Au₅Mn (P6̄2m), +4.5% shear, axes [0001] and [11̄00]
functional: PET-OMat-S (machine-learned potential)
lowest ω_opt(Γ) (< 0 if imaginary): 47.90 cm⁻¹